compound & symmetry & case & functional & remark & result \\
\hline
Al4SiO8 & C2/m & -3.6% biaxial strain in the (001) plane & rigid-ion Morse (force field) & - & energy relative to the unstrained cell 25.77 meV/atom; mean in-plane stress, positive in tension -11.48 GPa \\
La$_{5}$Y$_{3}$Sb$_{8}$ & R$\bar{3}$m & +0.75% biaxial strain in the (0001) plane & DFT-HSE06 & - & energy relative to the unstrained cell 1.028 meV/atom; mean in-plane stress, positive in tension 0.709 GPa \\
In$_{2}$MnZnF$_{6}$ & Fm$\bar{3}$m & -3% uniaxial strain along [110] & MACE-MPA-0 (machine-learned potential) & - & energy relative to the unstrained cell 3.300 meV/atom; uniaxial stress, positive in tension -2.264 GPa \\
Ca3LaSe4 & Cmmm & -2.25% uniaxial strain along [010] & PET-OMAD-S (machine-learned potential) & - & energy relative to the unstrained cell 5.420 meV/atom; uniaxial stress, positive in tension -3.103 GPa \\
calcium thioaluminate & I422 & -1.6% uniaxial strain along [100] & PET-OMAD-S (machine-learned potential) & - & energy relative to the unstrained cell 0.805 meV/atom; uniaxial stress, positive in tension -0.761 GPa \\
Ga2AlN3 & P3m1 & +2% biaxial strain in the (0001) plane & DFT-r2SCAN & - & energy relative to the unstrained cell 11.94 meV/atom; mean in-plane stress, positive in tension 8.527 GPa \\
Pb$_{3}$CdTe$_{4}$ & R$\bar{3}$m & -2.4% biaxial strain in the (0001) plane & GFN1-xTB (tight binding) & - & energy relative to the unstrained cell 7.658 meV/atom; mean in-plane stress, positive in tension -1.684 GPa \\
TlSe-type In$_{0.5}$Ga$_{0.5}$Te & - & +1% uniaxial strain along [100] & DFT-r2SCAN & - & energy relative to the unstrained cell 0.228 meV/atom; uniaxial stress, positive in tension 0.266 GPa \\
epsilon-titanium monoxide & - & +1.5% biaxial strain in the (0001) plane, other dimensions held & DFT-r2SCAN & doubtful & energy relative to the unstrained cell 7.838 meV/atom \\
TiVN$_{2}$ & C2/m & +1.5% uniaxial strain along [001], other dimensions held & GFN1-xTB (tight binding) & - & energy relative to the unstrained cell 1.992 meV/atom; uniaxial stress, positive in tension 3.880 GPa \\
Ru$_{9}$Pt & P$\bar{6}$m2 & +5.4% shear strain between [1-100] and [11-20] & MACE-MPA-0 (machine-learned potential) & - & energy relative to the unstrained cell 27.45 meV/atom; shear stress 11.36 GPa \\
RuIrO$_{4}$ & Pmn2$_{1}$ & -1.2% biaxial strain in the (001) plane & DFT (LDA) & - & energy relative to the unstrained cell 2.908 meV/atom; mean in-plane stress, positive in tension -3.902 GPa \\